DFT results

## a-Ge₂₀As₄₄Se₃₆
r2SCAN+rVV10 results
remark: a learned potential made the glass
harmonic phonon specific heat at 500 K: 0.322 J/g·K
harmonic phonon specific heat at 600 K: 0.324 J/g·K

## a-Ti₃₃.₃₃O₆₆.₆₇, Br dopant on an O site, mean over sites
HSE06 hybrid DFT results
remark: this method missed its lab check; a learned potential made the glass
E_t − E_V, vertical transition 0 → +1: 2.54 eV
vertical CTL (0 → +1) depth from the CBM: 1.70 eV

## a-Si₇₃H₂₇ (density 1.958 g/cm³)
r2SCAN+rVV10 results
remark: a learned potential made the glass
harmonic phonon specific heat at 500 K: 0.985 J/g·K
harmonic phonon specific heat at 600 K: 1.03 J/g·K

## a-Ge₂₂Te₂₅Se₅₃
r2SCAN+rVV10 results
remark: a learned potential made the glass; this method failed its lab check; its conductivities tend to be low
Allen–Feldman κ at 100 K: 0.117 W/(m K)
Allen–Feldman κ at 150 K: 0.123 W/(m K)
Allen–Feldman κ at 200 K: 0.125 W/(m K)
Allen–Feldman κ at 250 K: 0.126 W/(m K)
Allen–Feldman κ at 400 K: 0.128 W/(m K)
Allen–Feldman κ at 500 K: 0.128 W/(m K)